Computed values

Crystal & Space group & Functional & Result \\
\hline
triclinic C₁₃H₁₃N₃O₅ & P-1 & r2SCAN+rVV10 & hole effective mass at 7° from [11−1] 4.8 mₑ; hole effective mass at 23 degrees from the direction perpendicular to the bc plane 6.3 mₑ \\
orthorhombic SnZn₂O₄ & Cmmm & r2SCAN meta-GGA & K/G 2.96; longitudinal wave velocity 6.21 km s⁻¹; transverse wave speed cT 3.00 km s⁻¹; Debye-averaged speed of sound 3.37 km s⁻¹; Debye temperature (ΘD) 442 K; minimum lattice thermal conductivity κ_min 1.3 W/(m K) \\
monoclinic C₄H₆N₆O₅ & P2₁ & r2SCAN+rVV10 & density-of-states mass of conduction electrons 22 mₑ; effective density of states for electrons at T = 300 K 2.7e+21 cm^-3; energy separation between the two lowest conduction bands 0.00 eV; effective mass of holes 6.2 mₑ; valence-band density-of-states effective mass 4.6 mₑ; effective density of states for holes at T = 300 K 2.5e+20 cm^-3 \\
triclinic C₁₈H₁₃Br₃N₂O & P-1 & r2SCAN+rVV10 & density-of-states mass of conduction electrons 5.6 mₑ; effective density of states for electrons at T = 300 K 3.3e+20 cm^-3; energy separation between the two lowest conduction bands 0.24 eV; effective mass of holes 17 mₑ; valence-band density-of-states effective mass 9.5 mₑ; effective density of states for holes at T = 300 K 7.3e+20 cm^-3 \\